Simulation summary

We ran SevenNet-0 (machine-learned potential) on Pb2ZrHfO6 (space group P4mm) (remark: without LO-TO splitting) and found that its top zone-centre optical mode is 751 cm^-1.